DFT results

ZnIr₄Ca₂Si₃ (space group P4̄m2) by DFT (LDA) => density of states within about 0.4 eV of the Fermi level 0.352 states/eV per atom
Fe2Al (space group I41/amd) by hybrid DFT (HSE06) => density of states within about 0.4 eV of the Fermi level 0.321 states/eV per atom, spin polarisation near the Fermi level -22.36 %, largest spin moment on one atom 2.885 μB
Mo6PtNi (space group P4/mmm), V substituting for Mo (next to 8 Mo and 4 Ni), 1 in 24 by SG4 => density of states within about 0.4 eV of the Fermi level 0.943 states/eV per atom
Ni₁₄MoNb (space group P4/mmm), Zn_Ni (site 2 of 5), 1 in 28 by DFT (PBEsol) => density of states within about 0.4 eV of the Fermi level 1.243 states/eV per atom, spin polarisation near the Fermi level -13.55 %, net spin moment of the cell 2.554 μB, largest spin moment on one atom 0.488 μB
MoW₆Nb (space group Cmmm), Cr_W (site 2 of 3), 1 in 24 by DFT (r2SCAN) => density of states within about 0.4 eV of the Fermi level 0.406 states/eV per atom
ordered Hf₀.₅Zr₀.₅N (space group P6̄m2), W_Hf, 1 in 9 by hybrid DFT (HSE06) => density of states within about 0.4 eV of the Fermi level 0.221 states/eV per atom
MoZn3 (space group Pm-3m), neutral Zn vacancy, 32-atom cell by SOGGA11 => density of states within about 0.4 eV of the Fermi level 0.309 states/eV per atom
CaBa₅ (space group P4/mmm), V_Ba[0] (next to 8 Ba), 24-atom cell by DFT (PBEsol) => density of states within about 0.4 eV of the Fermi level 1.601 states/eV per atom
In₂Y₆CO (space group Fm3̄m), Inᵢ[0], 30-atom cell by hybrid DFT (HSE06) => density of states within about 0.4 eV of the Fermi level 0.414 states/eV per atom
MgCa₄ (space group Cc) by HISS => density of states within about 0.4 eV of the Fermi level 0.792 states/eV per atom
AlNiTa₄ (space group P4/mcc), V_Ta[0], 24-atom cell by rev-vdW-DF2 (remark: doubtful: the average over energy may be far from the value at the Fermi level itself, and can even change the other way) => density of states within about 0.4 eV of the Fermi level 0.824 states/eV per atom
MoScCa₂O₆ (space group C2/m), N_O (4-fold site), 8.33% N by DFT (r2SCAN) => density of states within about 0.4 eV of the Fermi level 0.146 states/eV per atom, spin polarisation near the Fermi level 68.19 %, net spin moment of the cell 0.999 μB, largest spin moment on one atom 0.549 μB
Al₂Zn₉Sc₃ (space group C2/m), Lu_Sc (12-fold site), 1 in 6 by SOGGA => density of states within about 0.4 eV of the Fermi level 0.451 states/eV per atom
Zn₆PdCo (space group P4/mmm), V_Pd[0], 32-atom cell by hybrid DFT (HSE06) => density of states within about 0.4 eV of the Fermi level 0.335 states/eV per atom
Ru₂Mo₅MnC₄N₄ (space group P3m1), close pair by DFT (r2SCAN) => density of states within about 0.4 eV of the Fermi level 0.530 states/eV per atom
Ga₄InAu₃Ba₂ (space group P4̄m2), Ga_Au[0] (4-fold site), 30-atom cell by r2SCAN+SOC => density of states within about 0.4 eV of the Fermi level 0.445 states/eV per atom
Al₃Ru₂ (space group I4/mmm), Pt_Al (next to 6 Al and 8 Ru), 6.67% Pt by optB88-vdW => density of states within about 0.4 eV of the Fermi level 0.272 states/eV per atom
CdBa₂ (space group I4/mmm), In_Cd, 1 in 9 by hybrid DFT (HSE06) => density of states within about 0.4 eV of the Fermi level 0.845 states/eV per atom
PdRh₄V₅ (space group P4/mmm), Ni_Rh (site 1 of 2), 25% Ni by DFT (r2SCAN) => density of states within about 0.4 eV of the Fermi level 1.040 states/eV per atom
Zr₂HfAl₄C₆ (space group R3̄m), V_C[0] (next to 3 Al and 3 Zr), 52-atom cell by optPBE-vdW => density of states within about 0.4 eV of the Fermi level 0.163 states/eV per atom
In₇AsSb₆ (space group R3m), V_Sb[0] (site 4 of 6), 42-atom cell by DFT (r2SCAN) => density of states within about 0.4 eV of the Fermi level 0.125 states/eV per atom
Ti₃Si (space group Cmcm), Bi_Si, 1 in 8 by DFT (PBEsol) => density of states within about 0.4 eV of the Fermi level 1.098 states/eV per atom
CoIn6 (space group P4/mmm) by hybrid DFT (HSE06) => density of states within about 0.4 eV of the Fermi level 0.502 states/eV per atom
Ti₂Zr₅N₇ (space group I4/mmm), Ta_Zr (site 2 of 3), 20% Ta by hybrid DFT (HSE06) => density of states within about 0.4 eV of the Fermi level 0.335 states/eV per atom
Sn₄Zn₃AgCa₂ (space group C222), Pb_Sn (site 2 of 3), 1 in 12 by hybrid DFT (HSE06) => density of states within about 0.4 eV of the Fermi level 0.206 states/eV per atom
AuNi₂Hf₂ (space group P4/mbm) by SCAN+rVV10 => density of states within about 0.4 eV of the Fermi level 0.554 states/eV per atom
LaScPd2 (space group P4/mmm), neutral La vacancy, 32-atom cell by optPBE-vdW => density of states within about 0.4 eV of the Fermi level 0.776 states/eV per atom
SnTi₃ (space group Pm3̄m) by r2SCAN+SOC => density of states within about 0.4 eV of the Fermi level 1.305 states/eV per atom
AlGa₄Co (space group I4/mcm), Ga_Al[0], 24-atom cell by DFT (r2SCAN) => density of states within about 0.4 eV of the Fermi level 0.359 states/eV per atom
Hf2TiPd2Ni2Sb4 (space group P1), Cu substituting for Ni (site 1 of 2), 1 in 6 by DFT (r2SCAN) => density of states within about 0.4 eV of the Fermi level 0.390 states/eV per atom
Cu₅Rh₂ (space group P1̄), V_Rh[0], 28-atom cell by DFT (PBEsol) => density of states within about 0.4 eV of the Fermi level 0.897 states/eV per atom
AlAuSc (space group P6̄2c), Pd_Au (next to 6 Al and 3 Sc), 1 in 12 by DFT (PBEsol) (remark: doubtful: the cells may differ in a second way, such as a distortion that only some of them made, so their differences needn't come from the stated change) => density of states within about 0.4 eV of the Fermi level 0.381 states/eV per atom